Simulation summary

Q: What does r2SCAN-L give for Mg2CoPtSb2 (P-4m2, tetragonal) (remark: doubtful)?
A: The energy of mixing from MgCoSb and MgPtSb in the F-43m structure is -11.53 meV/atom.

Q: What does LDA give for Mg4CoPt3Sb4 (P-43m) (remark: doubtful: it includes the strain energy of another functional's geometry)?
A: The energy of mixing from MgCoSb and MgPtSb in the F-43m structure is -6.826 meV/atom.